Ti₃Nb₃Ir₂ (R32, rhombohedral); r2SCAN; width of the hyperbolic region: 0.00 eV; mean interband ε″ (800–2500 nm): 58
Ba₂Zn₃Sn (Fmmm, orthorhombic); r2SCAN; width of the hyperbolic region: 0.00 eV; mean interband ε″ (800–2500 nm): 34